Ta₂NbPt₃ (Pmma, no. 51) by DFT-r2SCAN → mean Bader basin volume (Ta) 13.5 Å³, mean Bader basin volume (Nb) 13.0 Å³, mean Bader basin volume (Pt) 19.0 Å³
CoAl6 (Cmcm) by DFT-r2SCAN → mean Bader basin volume (Co) 29.8 Å³, mean Bader basin volume (Al) 12.1 Å³
LiBrF₆ (C2/m, no. 12) by r2SCAN+rVV10 → mean Bader basin volume (Li) 3.1 Å³, mean Bader basin volume (Br) 9.0 Å³, mean Bader basin volume (F) 14.3 Å³
Sc₇Pd₂Te₂ (Imm2, no. 44) by DFT-r2SCAN → mean Bader basin volume (Sc) 14.2 Å³, mean Bader basin volume (Pd) 37.1 Å³, mean Bader basin volume (Te) 37.0 Å³
Sr₂Ir₃PdSi₄ (P4̄m2, no. 115) by DFT-r2SCAN → mean Bader basin volume (Sr) 16.3 Å³, mean Bader basin volume (Ir) 24.9 Å³, mean Bader basin volume (Pd) 19.1 Å³, mean Bader basin volume (Si) 12.9 Å³
Mg₃Pd₄Sn (I4/mmm, no. 139) by DFT-r2SCAN → mean Bader basin volume (Mg) 5.6 Å³, mean Bader basin volume (Pd) 23.7 Å³, mean Bader basin volume (Sn) 18.4 Å³
Ba₃Mo₂O₆N₂ (R3̄m, no. 166) by DFT-r2SCAN → mean Bader basin volume (Ba) 23.6 Å³, mean Bader basin volume (Mo) 11.3 Å³, mean Bader basin volume (O) 15.0 Å³, mean Bader basin volume (N) 19.1 Å³
Y₂FeAu (P4/mmm, no. 123) by DFT-r2SCAN → mean Bader basin volume (Y) 16.3 Å³, mean Bader basin volume (Fe) 25.7 Å³, mean Bader basin volume (Au) 29.9 Å³